Calculations on P on N's site in β-Si3N4 (P63/m) (on the 6h site with 3 Si neighbours at a mean 1.74 Å, with the pure elements as reservoirs) with rev-vdW-DF2 with HSE06 band edges (remark: not converged with the cell's size; not checked against measurements) yield a formation energy ΔE_f with the Fermi level at the center of the bandgap of 4.87 eV and an energetically most favorable charge state, Fermi level halfway between VBM and CBM of 0.00 e. Calculations on Cu on Ti's site in rutile TiO2 (P42/mnm) (charge -1, spin 1, about D2h symmetry, nucleus: O with 2 Ti at 1.91 to 1.92 Å and 1 Cu at 1.99 Å, 1.99 Å from the atom with the most spin, mean of 2 alike) with PBEsol on HSE06 geometries yield an isotropic hyperfine interaction with the oxygen-17 nucleus of -27.3 MHz, a ¹⁷O anisotropic HFCC A_aniso (A∥ = A_iso + 2A_aniso) of -9.23 MHz, a ¹⁷O NQCC of -4.11 MHz and an integrated spin magnetization in the atom's Voronoi volume of 0.119 electrons. With r2SCAN + one-dimensional multiphonon theory with HSE06 coupling, we obtain for a Ge substitutional on Zr in monoclinic zirconium oxide (P2_1/c, #14) (spin magnetic moments of 1 and 0 μB in charge states -1 and -2, respectively) (remark: one charge is never the lowest (negative U); the host also self-traps holes; other routes probably dominate; such values missed their lab check badly, and real capture can be far faster) a direct nonradiative multiphonon hole capture cross section at room temperature, initial charge state -2 of 6.6e-21 cm². Calculations on solute Hf atoms in scandium trialuminide (Pm-3m, #221) (chemical potentials bounded by the elemental phases or spontaneous vacancy formation, competing compounds not considered) with optB86b-vdW on r2SCAN geometries (remark: the same calculation in r2SCAN missed its lab check; this route is in doubt) yield an activation energy for Al-vacancy-mediated diffusion at equilibrium under Al-rich conditions, referenced to the most stable site of 5.20 eV and an activation energy for Al-vacancy-mediated diffusion at equilibrium under Sc-rich conditions, referenced to the most stable site of 2.00 eV. With RPBE, we obtain for NO adsorbate on the clean (111) surface of nickel (molecular adsorption, coverage 1.20 nm⁻²) a d_min(N_ads-Ni_surf) of 1.89 Å. Calculations on an ordered monolayer of the carboxylic acid C13H26O2 (R-COOH → RCOO* + ½ H2, R = dodecyl) on unmodified silver (111) (packing density 4.63 molecules/nm², 1 per supercell) with rev-vdW-DF2 (remark: this kind of calculation missed its lab check) yield an adlayer thickness from the outermost atom of the uncoated surface to that of the adsorbates, disregarding hydrogen of 15.0 Å. Calculations on the reaction Ir(EtCp)(chd)* + O* → Ir(chd)* + cyclo[C(CH2CH3)(O)CHCHCHCH]* on Ir(111) (chd: 1,3-cyclohexadiene) with r2SCAN+rVV10//rev-vdW-DF2 (remark: this method puts whole depositions too far uphill) yield a reaction energy at infinite separation of the adsorbed species of -2.60 eV. With r2SCAN, we obtain for a free-standing (100) slab, 1.42 nm thick, of molybdenum (Im-3m, #229) (number of atomic layers: 9, T: 300 K, transport axis: [001]) (remark: not checked against measurements) a G_ball/W of 17.9 G₀/nm, a G_ballistic/A of 0.980 ×10¹⁵ S/m², a ballistic conductance per unit area normalised by its bulk value of 0.796 and an electrical conductivity normalized to the bulk value for the same constant relaxation time of 0.440. Calculations on polar orthorhombic (Pca21) HfO2 with Ba on 6.25% of the cation sites and compensating vacancies on 3.12% of the O sites ((001)-oriented film, ε = +2% (biaxial), one Hf30Ba2O62 special quasirandom structure, monodomain, x1 along the long cell axis, x3 along P referenced to fluorite) with r2SCAN (remark: not checked against measurements) yield a C44 of 76 GPa, a C55 of 45 GPa and a C66 of 72 GPa. Calculations on gaseous IrClBr2 (name: dibromochloroiridium) with r2SCAN-D4//ωB97X-D3(BJ) yield an electronic energy of the singlet state with respect to the triplet state of 0.34 eV and a change in electronic energy from triplet to quintet of 0.30 eV. Calculations on the gas-phase protolysis Cu(iPr-amd) + HCl → CuCl + HiPr-amd (HiPr-amd: N,N'-diisopropylacetamidine, iPr-amd: N,N'-diisopropylacetamidinate) with ωB97X-D3(BJ) yield a length of the first reactant's copper–nitrogen bond undergoing reaction of 2.02 Å, a Mayer bond order of the first reactant's reacting copper–nitrogen bond of 0.97, a q_Hirshfeld(Cu) in the first reactant of 0.36 e, a length of the reacting H–Cl bond in the second reactant of 1.28 Å and a H–Cl Mayer bond order in the second reactant (reacting bond) of 0.99. Calculations on the initial uptake of tetrakis(dimethylamido)zirconium after the inhibitor bis(dimethylamino)dimethylsilane (100 Pa; a full layer wherever it stays) on bare Cu(111) versus hydroxylated monoclinic ZrO2(-111), with 4.5 bridging OH per nm² (precursor at 10 Pa) with transition-state theory on rev-vdW-DF2//r2SCAN+rVV10 (no better than guessing on published processes) (remark: this method missed its lab check on sticking probabilities; first steps on ideal surfaces, not a film's selectivity; this approach missed its lab check on selectivity; uptake on Cu(111) may be too high; uptake on ZrO2 may be too low) yield a log10(R_Cu(111)/R_ZrO2) for uptake at 150 °C of 55.9. Calculations on wurtzite-type Al0.67Sc0.33N with gallium substituted on 50% of the cation sites (zero stress, one Ga24Sc16Al8N48 special quasirandom structure (SQS)) with r2SCAN+rVV10 yield a mean Z* of N normal to the c axis of -2.80 e and a mean Z*_33 of N (3 ∥ c) of -2.95 e. With HSE06, we obtain for an O vacancy with 2 N in place of 2 O beside it near the interface of amorphous Al2O3 on amorphous InGaZnO4 (0.6 Å into the amorphous Al2O3 from interface 1) (remark: one site in one model; this method missed its lab check) an isotropic 14N hyperfine splitting constant of the atom bearing the most spin density, in the +3 charge state of 27.7 MHz. Calculations on wz-AlN:Mg,Ti with 4.17% Mg and 4.17% Ti as percentages of all cation sites (0 GPa, one Al44Mg2Ti2N48 quasirandom supercell, spatially uniform +P to −P switching through P6_3/mmc) with HSE06 on r2SCAN+rVV10 geometries yield a calculated band-gap energy (at the transition state) of 3.08 eV. Calculations on orthorhombic Y3Ge5 (r²SCAN meta-GGA geometry, axes labelled b, c, a from longest to shortest) with HSE06 + Boltzmann transport with a constant mean free path (remark: the same calculation in r2SCAN missed its lab check; a component's sign depends on the scattering that is assumed; so anisotropic that a polycrystal's value can lie far from the mean) yield an ordinary Hall coefficient for B ∥ a and ω_cτ ≪ 1 at 295 K (R_H < 0 for electrons) of 7.18 ×10⁻¹⁰ m³/C, an ordinary Hall coefficient R_0 at 295 K in a weak field parallel to b (negative for electron-like carriers) of 11.2 ×10⁻¹⁰ m³/C, an ordinary part of the weak-field Hall coefficient at 295 K for H//c (R_H < 0 if electron-like) of 1.60 ×10⁻¹⁰ m³/C and an orientation-averaged normal Hall coefficient at 295 K (low field, negative for n-type conduction) of 6.67 ×10⁻¹⁰ m³/C.